Relaxed structures from a DFT study of interstitial H near the interface of SiO2 on the polar faces of Al0.25Ga0.75N

They can include metastable forms and reference structures, such as a clean host or a free molecule. Learned potentials proposed many of the starting structures, and made any amorphous part.

A periodic cell (Al20Ga59H7N75O73Si33, charge -1), relaxed in r2SCAN:
267
Lattice="11.4786 0 0 -0.4415 11.4701 0 0.8757 -0.6175 24.9292" pbc="T T T"
N 2.287 8.837 0.412
N 8.48 7.171 0.49
N 4.63 11.08 0.549
N 9.401 4.143 0.662
N 6.25 4.871 0.704
N 3.29 5.714 0.686
N 0.129 6.431 0.663
N 5.414 7.927 0.653
N 7.785 10.31 0.841
N 1.881 0.393 0.865
N 10.378 1.121 0.939
N 7.23 1.894 0.862
N 1.043 3.388 0.861
N 10.764 9.556 0.858
N 4.124 2.704 0.954
Ga 8.03 5.393 1.247
Ga 1.893 7.019 1.229
Ga 10.281 7.704 1.234
Ga 4.093 9.315 1.177
Ga 6.793 0.077 1.349
Ga 3.746 0.851 1.308
Ga 11.151 4.689 1.331
Al 5.028 6.154 1.339
Ga 7.189 8.502 1.332
Al 1.066 10.042 1.323
Ga 9.015 2.385 1.408
Al 9.486 10.84 1.45
Al 0.603 1.646 1.469
Ga 5.91 3.162 1.492
Ga 2.791 3.998 1.46
N 4.12 9.314 3.129
N 8.049 5.434 3.234
N 5.068 6.154 3.2
N 1.879 6.99 3.17
N 10.245 7.718 3.211
N 1.135 9.95 3.23
N 6.789 0.091 3.298
N 3.725 0.882 3.283
N 0.64 1.639 3.331
N 11.163 4.673 3.277
N 7.104 8.468 3.275
N 9.446 10.781 3.32
N 8.982 2.396 3.351
N 5.921 3.19 3.405
N 2.821 4.054 3.388
Ga 1.963 0.305 3.88
Ga 10.333 1.114 3.929
Ga 4.116 2.686 3.943
Ga 1.053 3.448 3.945
Ga 9.397 4.202 3.922
Al 6.331 4.963 3.899
Al 3.296 5.888 3.936
Ga 0.142 6.475 3.85
Ga 8.48 7.224 3.887
Al 5.282 7.946 3.892
Al 2.482 8.659 3.905
Ga 10.804 9.488 3.864
Ga 7.648 10.247 3.916
Ga 4.575 11.038 3.892
Ga 7.216 1.866 3.965
H 3.695 7.501 4.488
N 1.939 0.343 5.832
N 6.328 4.971 5.81
N 0.192 6.448 5.846
N 8.532 7.241 5.85
N 5.457 8.036 5.832
N 10.771 9.512 5.819
N 10.321 1.111 5.869
N 7.194 1.836 5.907
N 4.12 2.642 5.891
N 0.993 3.44 5.883
N 9.445 4.212 5.876
N 3.226 5.721 5.868
N 2.381 8.759 5.871
N 7.628 10.31 5.88
N 4.601 11.002 5.877
Al 11.188 4.697 6.449
Al 1.934 6.981 6.437
Ga 10.311 7.737 6.448
Ga 9.431 10.779 6.442
Al 6.765 0.082 6.477
Ga 3.706 0.833 6.47
Ga 0.619 1.624 6.465
Ga 8.984 2.396 6.453
Ga 5.899 3.188 6.481
Ga 2.782 3.946 6.463
Ga 8.08 5.463 6.51
Ga 5.01 6.251 6.503
Ga 7.193 8.506 6.506
Al 4.145 9.247 6.46
Ga 1.052 10.036 6.46
N 11.186 4.666 8.342
N 1.929 6.957 8.35
N 6.763 0.105 8.383
N 3.676 0.881 8.439
N 0.651 1.578 8.419
N 8.981 2.383 8.379
N 5.869 3.225 8.448
N 2.811 3.905 8.409
N 10.281 7.768 8.408
N 4.185 9.232 8.383
N 1.062 10.1 8.44
N 9.44 10.768 8.39
N 8.04 5.442 8.474
N 5.068 6.242 8.515
N 7.147 8.48 8.484
Al 4.122 2.67 8.943
Ga 0.116 6.46 8.943
Ga 2.382 8.765 8.91
Al 1.957 0.371 9.043
Ga 10.314 1.102 8.97
Ga 7.211 1.907 9.02
Ga 1.034 3.389 9.038
Ga 9.419 4.164 9.018
Ga 3.282 5.674 9.027
Ga 7.662 10.282 9.003
Ga 4.566 11.04 9.027
Al 6.325 4.948 9.135
Ga 8.522 7.237 9.108
Ga 10.777 9.534 9.068
Al 5.431 8.005 9.152
N 4.093 2.721 10.787
N 10.306 1.119 10.882
N 9.438 4.101 10.936
N 0.155 6.486 10.873
N 2.366 8.688 10.856
N 7.696 10.29 10.928
N 1.991 0.388 11.002
N 7.262 1.912 10.977
N 0.997 3.307 10.99
N 3.21 5.716 11.026
N 4.538 11.02 11.026
N 6.322 4.927 11.105
N 8.543 7.239 11.056
N 10.826 9.572 11.078
Al 1.882 6.951 11.161
N 5.349 8.076 11.156
Ga 6.797 0.113 11.527
Ga 3.802 0.992 11.494
Ga 11.204 4.671 11.522
Ga 9.438 10.83 11.522
Al 0.554 1.54 11.564
Al 9.025 2.366 11.558
Ga 5.828 3.078 11.581
Ga 1.176 10.046 11.554
Ga 2.754 3.888 11.657
Ga 8.167 5.404 11.666
Ga 10.336 7.736 11.747
Ga 7.224 8.537 11.69
Al 3.948 9.332 11.661
Ga 4.98 6.212 11.8
O 5.094 1.985 13.045
O 2.698 9.738 13.116
O 11.72 0.964 13.188
H 2.804 3.774 13.177
O 6.952 -0.065 13.301
O 9.311 2.132 13.256
O 11.394 5.128 13.268
H 10.545 7.852 13.261
O 8.697 5.255 13.389
O 7.534 8.912 13.463
O 4.997 6.038 13.634
O 9.096 11.036 13.757
Si 10.301 1.081 13.963
Si 7.513 10.408 14.045
Si 10.09 5.234 14.192
Si 5.225 2.275 14.65
O 3.292 7.699 14.652
Si 3.019 9.281 14.688
O 6.399 3.419 14.784
O 4.402 10.056 14.93
Si 4.157 6.356 14.97
O 3.749 2.713 15.157
O 10.162 4.003 15.235
O 10.108 6.548 15.181
O 3.011 5.23 15.253
O 10.634 1.459 15.501
O 5.636 1.025 15.579
O 6.936 10.473 15.57
O 1.167 3.235 15.686
Si 2.703 3.746 15.825
O 1.889 9.551 15.817
O 7.768 5.583 15.909
Si 5.394 10.922 15.867
Si 11.079 2.952 16.015
Si 7.138 4.069 16.081
O 5.065 6.576 16.339
Si 8.962 6.665 16.297
O 8.642 8.261 16.528
O 10.92 9.661 16.648
O 8.15 3 16.753
O 5.942 4.264 17.164
Si 0.97 9.397 17.161
O 2.987 3.779 17.395
Si 9.475 9.392 17.358
O 4.912 10.571 17.361
O 10.642 3.061 17.585
O 8.612 10.743 17.641
Si 5.602 5.763 17.674
O 9.483 6.179 17.754
O 1.071 7.937 17.908
Si 9.088 2.964 18.088
O 1.44 10.542 18.229
O 6.931 6.28 18.5
O 4.395 5.64 18.731
Si 3.136 4.612 18.75
Si 5.382 -0.449 18.915
O 8.909 1.586 18.891
Si 8.444 5.782 18.936
O 9.882 8.907 18.853
Si 8.482 0.039 18.976
O 1.832 5.545 18.96
O 4.485 0.895 19.106
O 8.595 4.167 19.073
O 6.906 -0.044 19.183
Si 1.385 7.069 19.273
Si 1.69 -0.366 19.756
O 3.396 3.438 19.816
O 4.461 9.73 19.79
O 2.098 1.186 19.953
O 2.612 7.821 20.001
Si 3.585 1.857 20.078
Si 9.964 9.836 20.193
O 11.193 10.876 20.17
O 8.916 6.502 20.296
O 11.584 6.879 20.268
O 8.661 10.771 20.279
Si 3.277 9.111 20.72
O 2.154 10.274 20.799
Si 10.203 7.12 21.072
O 10.076 8.716 21.328
O 4.339 1.883 21.498
O 5.784 -0.268 22.069
O 3.64 8.657 22.237
Si 5.248 1.145 22.592
O 10.117 6.453 22.574
O 6.158 8.634 23.127
O 5.346 4.157 23.211
O 11.482 4.25 23.242
O 1.543 7.311 23.211
O 8.784 4.074 23.335
O 2.752 4.711 23.303
O 6.457 1.915 23.352
O 10.205 1.891 23.367
O 7.41 6.25 23.373
O 8.225 -0.572 23.544
O 1.554 0.885 23.505
O 4.698 6.589 23.496
Si 2.678 8.384 23.543
Ga 6.035 10.373 23.513
O 8.746 8.327 23.551
O 1.988 9.871 23.63
O 10.354 10.338 23.621
O 4.129 0.647 23.729
Ga 7.024 3.697 23.709
Ga 1.176 5.563 23.653
Si 8.959 6.743 23.684
Si 10.21 3.441 23.773
Si 4.205 5.064 23.821
Si 6.156 7.233 23.812
Ga 11.291 0.582 23.894
Si 2.716 -0.064 24.037
Si 8.878 9.848 24.002
H 8.073 1.249 24.765
H 1.962 2.755 24.765
H 11.598 9.04 24.766
H 5.071 2.144 24.869

A periodic cell (Al20Ga59H7N75O73Si33, charge -1), relaxed in r2SCAN:
267
Lattice="11.4786 0 0 -0.4415 11.4701 0 0.8757 -0.6175 24.9292" pbc="T T T"
N 2.258 8.748 0.337
N 8.498 7.185 0.503
N 4.698 11.091 0.517
N 9.394 4.161 0.692
N 3.294 5.697 0.729
N 0.142 6.449 0.704
N 5.399 7.954 0.705
N 1.817 0.477 0.805
N 6.229 4.889 0.759
N 7.814 10.322 0.841
N 10.363 1.146 0.933
N 7.23 1.912 0.871
N 1.021 3.412 0.855
N 10.831 9.587 0.891
N 4.117 2.643 0.979
Ga 1.915 7.022 1.236
Ga 10.31 7.747 1.24
Ga 4.003 9.383 1.227
Ga 6.812 0.085 1.337
Ga 3.713 0.747 1.334
Ga 11.144 4.711 1.34
Ga 8.022 5.411 1.256
Ga 7.198 8.525 1.311
Al 1.2 10.095 1.335
Ga 9.008 2.397 1.411
Ga 2.792 3.95 1.43
Al 5.012 6.188 1.381
Al 9.523 10.853 1.438
Al 0.579 1.674 1.458
Ga 5.887 3.152 1.499
H 2.817 10.473 1.882
N 10.275 7.721 3.227
N 6.773 0.085 3.301
N 3.729 0.872 3.333
N 0.626 1.647 3.33
N 11.17 4.695 3.294
N 8.036 5.447 3.252
N 5.014 6.21 3.291
N 1.976 7.02 3.251
N 7.172 8.481 3.269
N 4.148 9.187 3.304
N 1.068 9.974 3.282
N 9.44 10.799 3.32
N 8.974 2.406 3.361
N 5.911 3.203 3.419
N 2.808 4.001 3.372
Ga 1.952 0.323 3.892
Ga 10.326 1.123 3.932
Ga 1.033 3.438 3.947
Ga 9.393 4.212 3.926
Al 6.321 4.969 3.92
Al 3.263 5.755 3.903
Ga 0.173 6.49 3.869
Ga 8.522 7.22 3.892
Al 5.444 7.973 3.889
Al 2.396 8.764 3.899
Ga 10.772 9.502 3.881
Ga 7.66 10.274 3.913
Ga 4.568 11.004 3.921
Ga 7.206 1.867 3.965
Ga 4.122 2.657 3.954
N 1.937 0.343 5.847
N 6.33 4.968 5.825
N 3.236 5.758 5.819
N 5.432 8.012 5.81
N 2.407 8.733 5.839
N 10.765 9.51 5.841
N 10.32 1.112 5.875
N 7.194 1.835 5.911
N 4.118 2.655 5.906
N 0.996 3.445 5.887
N 9.445 4.214 5.882
N 0.191 6.451 5.859
N 8.529 7.241 5.858
N 7.624 10.307 5.884
N 4.604 11.007 5.905
Al 1.93 6.981 6.429
Al 6.767 0.085 6.487
Ga 3.704 0.84 6.478
Ga 0.618 1.624 6.476
Ga 8.982 2.397 6.455
Ga 5.902 3.184 6.491
Ga 2.783 3.961 6.457
Al 11.186 4.698 6.454
Ga 8.083 5.462 6.518
Ga 5.016 6.24 6.508
Ga 10.307 7.739 6.463
Ga 7.186 8.503 6.504
Al 4.151 9.249 6.45
Ga 1.055 10.029 6.454
Ga 9.429 10.781 6.455
N 11.186 4.666 8.346
N 1.933 6.955 8.339
N 6.767 0.105 8.391
N 3.676 0.883 8.445
N 0.652 1.578 8.427
N 8.98 2.384 8.383
N 2.813 3.917 8.401
N 10.281 7.765 8.419
N 4.186 9.227 8.376
N 1.07 10.092 8.433
N 9.441 10.768 8.4
N 5.871 3.224 8.454
N 8.039 5.441 8.48
N 5.066 6.24 8.513
N 7.142 8.478 8.478
Al 4.121 2.673 8.942
Ga 0.121 6.46 8.947
Ga 2.386 8.759 8.914
Al 1.96 0.367 9.046
Ga 10.313 1.103 8.977
Ga 7.212 1.906 9.027
Ga 1.036 3.39 9.04
Ga 9.42 4.163 9.022
Ga 3.28 5.679 9.037
Ga 7.662 10.279 9.008
Ga 4.565 11.039 9.025
Al 6.325 4.946 9.139
Ga 8.521 7.236 9.111
Ga 10.782 9.534 9.072
Al 5.428 8.004 9.154
N 4.09 2.724 10.784
N 10.305 1.117 10.887
N 9.438 4.099 10.939
N 0.158 6.484 10.876
N 2.366 8.684 10.857
N 7.696 10.286 10.93
N 1.992 0.385 11.004
N 7.26 1.91 10.983
N 0.998 3.306 10.991
N 3.208 5.717 11.03
N 4.537 11.018 11.023
N 6.321 4.926 11.106
N 8.542 7.238 11.058
N 10.83 9.572 11.081
Al 1.881 6.95 11.18
N 5.348 8.074 11.156
Ga 6.796 0.109 11.528
Ga 3.805 0.994 11.498
Ga 11.204 4.669 11.525
Ga 9.438 10.827 11.528
Al 0.554 1.537 11.567
Al 9.024 2.364 11.564
Ga 5.824 3.076 11.581
Ga 1.18 10.045 11.566
Ga 2.753 3.887 11.66
Ga 8.166 5.402 11.667
Ga 10.336 7.736 11.749
Ga 7.223 8.534 11.692
Al 3.948 9.331 11.661
Ga 4.98 6.21 11.805
O 5.082 1.967 13.036
O 2.686 9.74 13.113
O 11.718 0.958 13.189
H 2.803 3.775 13.179
O 6.951 -0.071 13.3
O 9.308 2.125 13.259
O 11.392 5.127 13.269
H 10.543 7.85 13.263
O 8.695 5.246 13.387
O 7.533 8.906 13.464
O 4.993 6.028 13.636
O 9.095 11.029 13.755
Si 10.299 1.075 13.966
Si 7.511 10.402 14.046
Si 10.086 5.227 14.194
Si 5.212 2.256 14.645
O 3.273 7.684 14.627
Si 3.009 9.269 14.682
O 6.388 3.399 14.775
O 4.404 10.027 14.915
Si 4.142 6.347 14.966
O 3.735 2.699 15.141
O 10.156 3.993 15.232
O 2.999 5.217 15.244
O 10.099 6.541 15.18
O 10.627 1.449 15.504
O 5.614 1.002 15.571
O 6.93 10.464 15.568
O 1.156 3.225 15.685
Si 2.693 3.732 15.818
O 1.885 9.54 15.812
O 7.753 5.577 15.894
Si 5.383 10.9 15.862
Si 11.069 2.943 16.018
Si 7.125 4.062 16.07
O 5.043 6.574 16.337
Si 8.947 6.657 16.291
O 8.632 8.255 16.521
O 10.912 9.652 16.633
O 8.138 2.997 16.746
O 5.924 4.259 17.146
Si 0.959 9.384 17.155
Si 9.469 9.386 17.349
O 2.989 3.759 17.384
O 4.899 10.537 17.35
O 10.627 3.053 17.585
O 8.609 10.737 17.629
Si 5.582 5.754 17.669
O 9.464 6.167 17.747
O 1.049 7.917 17.887
Si 9.07 2.957 18.086
O 1.431 10.525 18.225
O 6.914 6.27 18.491
Si 3.119 4.591 18.741
O 4.377 5.621 18.726
O 9.878 8.901 18.843
O 8.885 1.577 18.882
O 1.807 5.518 18.933
Si 8.426 5.774 18.931
Si 4.928 10.994 18.904
Si 8.47 0.027 18.966
O 4.475 0.872 19.074
O 8.576 4.159 19.07
O 6.895 -0.073 19.165
Si 1.366 7.044 19.25
Si 1.688 -0.391 19.758
O 3.374 3.416 19.805
O 4.448 9.709 19.786
O 2.115 1.153 19.973
O 2.609 7.786 19.957
Si 3.598 1.837 20.067
O 11.567 6.863 20.25
Si 9.959 9.829 20.184
O 11.184 10.872 20.159
O 8.9 6.499 20.286
O 8.653 10.761 20.268
Si 3.265 9.065 20.705
O 2.134 10.22 20.789
Si 10.192 7.11 21.065
O 10.071 8.708 21.318
O 4.412 1.891 21.45
O 5.801 -0.274 22.077
O 3.619 8.58 22.209
Si 5.272 1.148 22.585
O 10.096 6.438 22.562
O 6.164 8.629 23.137
O 1.458 7.333 23.17
O 5.317 4.11 23.258
O 11.476 4.272 23.287
O 2.743 4.741 23.345
O 1.533 0.889 23.404
O 6.487 1.909 23.352
O 10.194 1.912 23.388
O 8.771 4.093 23.387
O 7.409 6.255 23.424
O 8.274 -0.572 23.51
O 4.729 6.562 23.518
Si 2.641 8.363 23.52
Ga 6.079 10.375 23.513
O 8.766 8.327 23.558
O 2.04 9.887 23.607
O 10.394 10.334 23.637
O 4.112 0.695 23.688
Ga 7.009 3.697 23.742
Ga 1.167 5.596 23.675
Si 8.963 6.742 23.693
Si 10.203 3.457 23.803
Ga 11.294 0.596 23.879
Si 4.207 5.06 23.856
Si 6.155 7.246 23.858
Si 2.7 -0.027 23.993
Si 8.911 9.851 23.998
H 8.069 1.266 24.775
H 1.928 2.78 24.759
H 11.672 9.064 24.799
H 5.057 2.048 24.893

A periodic cell (Al20Ga59H7N75O73Si33, net moment 1 μB), relaxed in r2SCAN:
267
Lattice="11.4786 0 0 -0.4415 11.4701 0 0.8757 -0.6175 24.9292" pbc="T T T"
N 2.182 8.807 0.219
N 4.679 11.215 0.444
N 8.499 7.179 0.466
N 5.463 7.869 0.644
Ga 4.05 9.377 0.65
N 9.412 4.154 0.684
N 6.243 4.882 0.745
N 3.297 5.728 0.718
N 0.163 6.451 0.687
N 1.899 0.387 0.824
N 7.785 10.322 0.819
N 10.384 1.125 0.936
N 7.25 1.902 0.872
N 1.046 3.389 0.852
N 10.772 9.564 0.861
N 4.133 2.698 0.951
Ga 8.034 5.404 1.243
Ga 1.932 7.053 1.229
Ga 10.299 7.711 1.229
Ga 3.76 0.841 1.3
Ga 11.168 4.701 1.328
Ga 7.203 8.508 1.303
Al 1.091 10.039 1.273
Ga 6.796 0.083 1.354
Al 0.615 1.639 1.445
Ga 9.033 2.393 1.415
Ga 2.795 3.983 1.43
Al 5.026 6.174 1.383
Al 9.492 10.849 1.438
Ga 5.917 3.158 1.499
H 4.063 9.27 2.579
N 8.05 5.446 3.242
N 1.992 7.028 3.249
N 10.291 7.716 3.213
N 1.136 9.966 3.204
N 6.787 0.082 3.307
N 3.752 0.845 3.286
N 0.653 1.631 3.314
N 11.189 4.688 3.28
N 5.029 6.216 3.296
N 7.174 8.477 3.265
N 9.454 10.788 3.313
N 8.997 2.402 3.358
N 5.926 3.196 3.414
N 2.825 4.002 3.366
N 4.153 9.214 3.636
Ga 1.975 0.317 3.885
Ga 10.347 1.117 3.933
Ga 1.048 3.429 3.945
Ga 9.412 4.21 3.927
Al 6.338 4.963 3.928
Al 3.278 5.755 3.917
Ga 0.184 6.477 3.873
Ga 8.538 7.216 3.898
Ga 10.798 9.498 3.864
Ga 7.674 10.265 3.932
Ga 7.234 1.871 3.975
Ga 4.135 2.654 3.95
Al 5.493 7.938 3.977
Al 2.357 8.74 3.984
Ga 4.608 11.072 4.016
N 1.959 0.333 5.835
N 6.346 4.962 5.828
N 3.25 5.758 5.827
N 10.791 9.511 5.819
N 10.34 1.108 5.87
N 7.214 1.832 5.913
N 4.131 2.647 5.894
N 1.012 3.439 5.88
N 9.461 4.211 5.877
N 0.206 6.444 5.856
N 8.549 7.241 5.858
N 5.461 7.996 5.867
N 2.394 8.726 5.891
N 7.638 10.304 5.893
N 4.623 11.028 5.961
Al 6.794 0.089 6.524
Ga 3.71 0.848 6.515
Ga 0.636 1.619 6.482
Ga 9.004 2.395 6.465
Ga 5.918 3.178 6.501
Ga 2.797 3.957 6.464
Al 11.201 4.692 6.461
Ga 8.1 5.458 6.529
Ga 5.032 6.223 6.544
Al 1.938 6.967 6.463
Ga 10.328 7.738 6.47
Ga 7.215 8.499 6.542
Al 4.163 9.247 6.475
Ga 1.06 10.035 6.494
Ga 9.449 10.777 6.461
N 11.202 4.664 8.348
N 6.789 0.105 8.415
N 0.669 1.575 8.428
N 8.998 2.381 8.387
N 2.828 3.914 8.403
N 1.946 6.948 8.359
N 10.3 7.768 8.422
N 4.199 9.228 8.393
N 9.461 10.764 8.401
N 3.686 0.887 8.465
N 5.885 3.222 8.458
N 8.055 5.441 8.485
N 5.079 6.234 8.532
N 7.163 8.478 8.5
N 1.082 10.097 8.454
Ga 2.399 8.756 8.934
Ga 10.33 1.1 8.99
Ga 7.231 1.909 9.044
Al 4.135 2.675 8.961
Ga 9.437 4.161 9.033
Ga 0.133 6.457 8.965
Ga 7.685 10.28 9.032
Ga 4.58 11.041 9.045
Al 1.973 0.371 9.077
Ga 1.049 3.388 9.051
Ga 3.292 5.674 9.06
Ga 8.541 7.234 9.129
Ga 10.796 9.534 9.1
Al 6.342 4.944 9.155
Al 5.443 8.003 9.172
N 4.103 2.73 10.796
N 10.319 1.117 10.896
N 9.451 4.1 10.945
N 0.169 6.484 10.889
N 2.379 8.682 10.869
N 7.716 10.288 10.948
N 2.008 0.391 11.024
N 7.274 1.915 10.994
N 1.008 3.306 10.998
N 3.219 5.716 11.043
N 4.551 11.023 11.034
N 6.334 4.928 11.115
N 8.559 7.238 11.07
N 10.847 9.575 11.1
Al 1.892 6.951 11.201
N 5.363 8.075 11.165
Ga 6.811 0.111 11.539
Ga 3.823 1.002 11.53
Ga 11.214 4.669 11.54
Al 0.567 1.538 11.586
Al 9.039 2.366 11.576
Ga 5.837 3.08 11.594
Ga 1.2 10.049 11.599
Ga 9.455 10.83 11.561
Ga 2.763 3.887 11.673
Ga 8.178 5.402 11.677
Ga 7.238 8.535 11.706
Al 3.962 9.334 11.664
Ga 4.991 6.212 11.816
Ga 10.352 7.737 11.769
O 5.081 1.958 13.037
O 2.674 9.762 13.106
O 11.724 0.952 13.204
H 2.802 3.77 13.19
O 6.957 -0.069 13.31
O 9.32 2.127 13.269
O 11.394 5.13 13.282
H 10.562 7.854 13.282
O 8.696 5.239 13.394
O 7.541 8.905 13.476
O 4.991 6.037 13.644
O 9.099 11.03 13.764
Si 10.305 1.076 13.982
Si 7.513 10.401 14.057
Si 10.086 5.23 14.205
Si 5.205 2.262 14.646
O 3.256 7.696 14.612
Si 2.996 9.282 14.672
O 6.379 3.407 14.77
O 4.393 10.036 14.901
Si 4.128 6.36 14.966
O 3.725 2.704 15.128
O 10.151 3.999 15.245
O 2.989 5.226 15.242
O 10.089 6.55 15.182
O 10.627 1.454 15.519
O 5.61 1.011 15.57
O 6.918 10.463 15.574
O 1.15 3.233 15.691
Si 2.688 3.738 15.81
O 1.86 9.563 15.786
O 7.736 5.59 15.89
Si 5.371 10.907 15.851
Si 11.065 2.951 16.03
Si 7.111 4.074 16.067
O 5.022 6.595 16.339
Si 8.93 6.669 16.285
O 8.606 8.265 16.512
O 10.875 9.675 16.597
O 8.124 3.013 16.749
O 5.906 4.275 17.139
Si 0.921 9.405 17.115
Si 9.442 9.403 17.328
O 4.867 10.555 17.336
O 2.999 3.756 17.374
O 10.617 3.064 17.596
O 8.586 10.755 17.619
Si 5.565 5.769 17.664
O 9.445 6.183 17.744
O 1.011 7.933 17.834
Si 9.057 2.972 18.088
O 1.383 10.546 18.192
O 6.894 6.283 18.494
Si 3.1 4.608 18.72
O 4.359 5.635 18.724
O 9.866 8.92 18.822
Si 5.345 -0.449 18.884
O 8.869 1.592 18.887
O 1.781 5.533 18.879
Si 8.407 5.787 18.925
Si 8.445 0.045 18.952
O 6.869 -0.044 19.147
O 4.446 0.894 19.075
O 8.562 4.174 19.075
Si 1.337 7.058 19.188
Si 1.645 -0.366 19.719
O 3.333 3.444 19.802
O 4.433 9.727 19.762
O 2.071 1.177 19.944
O 2.582 7.806 19.889
Si 3.552 1.863 20.044
O 11.55 6.885 20.205
Si 9.932 9.847 20.162
O 11.149 10.899 20.151
O 8.881 6.517 20.282
O 8.615 10.762 20.255
Si 3.226 9.083 20.636
O 2.104 10.241 20.741
Si 10.186 7.132 21.029
O 10.053 8.726 21.302
O 4.338 1.915 21.451
O 5.779 -0.244 21.993
O 3.554 8.586 22.154
Si 5.239 1.167 22.537
O 10.12 6.462 22.537
O 1.366 7.336 23.102
O 6.487 1.878 23.313
O 5.299 4.048 23.299
O 11.472 4.263 23.274
O 2.739 4.763 23.334
O 7.435 6.263 23.283
O 8.316 -0.565 23.434
O 10.191 1.895 23.391
O 8.772 4.08 23.384
O 4.769 6.522 23.448
Si 2.523 8.396 23.412
O 5.959 8.698 23.419
Ga 6.117 10.508 23.436
O 1.546 0.939 23.518
O 8.697 8.329 23.529
O 1.936 9.922 23.527
Ga 1.151 5.597 23.648
Si 8.978 6.745 23.65
O 10.404 10.312 23.644
O 4.122 0.669 23.674
Ga 7.015 3.66 23.728
Si 10.206 3.444 23.796
Si 4.206 5.05 23.843
Si 6.193 7.186 23.81
Ga 11.29 0.583 23.885
Si 2.712 -0.039 23.989
Si 8.912 9.843 23.979
H 8.098 1.259 24.776
H 1.949 2.754 24.755
H 11.588 9.048 24.77
H 5.08 2.118 24.864
